Calculated properties

| Compound | Space group | System | Theory | Result |
|---|---|---|---|---|
| pyrochlore gadolinium pyrogermanate | - | temperature: 300, mass of: Gd, mass: 45.0 | Boltzmann equation in r2SCAN, with Gd's mass set to 45 | average frequency-normalised phonon broadening at 300 K from Boltzmann transport in r2SCAN with a modified mass for one element 2.41 %; off-diagonal share of the phonon thermal conductivity at 300 K from r2SCAN Boltzmann transport with one atomic species assigned a different mass 9.60 %; four-phonon scattering fraction for heat-carrying modes at 300 K from the Boltzmann transport equation with r2SCAN and an altered atomic mass for one element 4.2 %; κ-weighted median phonon MFP at 300 K with mass substitution on one element (Boltzmann transport, r2SCAN meta-GGA) 42.1 nm |
| CsTlZrTe3 | P21/c | temperature: 300, mass of: Tl, mass: 85.5 | Boltzmann equation in r2SCAN, with Tl's mass set to 85.5 | average frequency-normalised phonon broadening at 300 K from Boltzmann transport in r2SCAN with a modified mass for one element 8.89 % |